DFT results

LAK on r2SCAN geometries gives a Ga atom (bonded to 4 O at 1.80 to 1.88 Å) in a-InGaZnO₄ (cooling rate 270 K/ps) (non-defective cell, melt-quench realization 8) (remark: such values missed their lab check; a learned potential made the glass) a nuclear quadrupole coupling constant C_Q of ⁷¹Ga of -16.3 MHz.